First-principles data

At the r²SCAN level, hexagonal Y2RhSi3 (P6_3/mmc) shows a DOS near E_F (about ±0.4 eV) of 0.294 states/eV per atom. At the PBEsol level, hexagonal SrCuAs (P-6m2) shows a Debye temperature from elastic wave velocities of 320.4 K. According to HISS, a Sb_Ge center in cubic SrLaAuGe (F-43m) (on 1 of 8 sublattice sites) has a DOS near E_F (about ±0.4 eV) of 0.356 states/eV per atom. At the vdW-DF3-opt2 level, monoclinic Sc2RhGeSi (C2/m) shows a DOS near E_F (about ±0.4 eV) of 0.585 states/eV per atom. According to SCAN+rVV10, a Pt_Al center (next to 2 Co and 6 Ru) in orthorhombic Ru2CoAl3 (Fmmm) (on 1 of 12 sublattice sites) (remark: doubtful: it includes the strain energy of another functional's geometry) has a substitution energy of 1.85 eV. According to HSE12s, a neutral O_i center in WC-type ZrSe (periodic cell with 54 atoms) has a DOS near E_F (about ±0.4 eV) of 0.112 states/eV per atom. According to WC, the (100) surface of MgTe (P42/mnm) (15.5 Å film) has an E_vac − E_CBM of 3.66 eV. At the vdW-DF2 level, MgTbNi (Cmcm) shows a magnetic moment per atom of 2.00 μB per atom. According to optB86b-vdW, trigonal SnB2O3F2 (P31m) has a reciprocal of the direction-averaged inverse hole effective mass of 1.540 m₀. At the PBEsol level, a neutral Te-on-S antisite in CdZn2STe2 (P3m1) (24-atom cell, from the pure elements) shows a formation energy of 0.75 eV. At the HSE06 level, orthorhombic Y2Co2Ga (Cmmm) shows a DOS near E_F (about ±0.2 eV) of 0.458 states/eV per atom, a spin polarization near E_F of -2.90 % and a largest single-site spin moment (m_max) of 1.612 Bohr magnetons. At the r2SCAN+D3(BJ) level, monoclinic BiInTeS2 (Pm) shows a theoretical band-gap energy of 0.85 eV. According to HSE06, trigonal BaTlAs(11-20) surface (P3m1) (slab thickness = 6.9 Å) (remark: doubtful: it includes the strain energy of another functional's geometry) has an E_surf of 0.44 J m-2. At the SCAN+rVV10 level, Cr4NiGaS8 (I-4m2) shows a DOS near E_F (about ±0.4 eV) of 0.296 states/eV per atom, a spin polarization near E_F of -45.45 % and a largest single-site spin moment (m_max) of 2.906 Bohr magnetons. At the PBEsol level, orthorhombic TlMnCl3(001) surface (Pnma) (slab thickness = 14.4 Å) shows a VBM depth below vacuum of 5.31 eV. At the r²SCAN level, triclinic FePdPt3 (P-1) shows a DOS near E_F (about ±0.4 eV) of 0.773 states/eV per atom, a spin polarization near E_F of -23.73 % and a largest single-site spin moment (m_max) of 3.459 Bohr magnetons.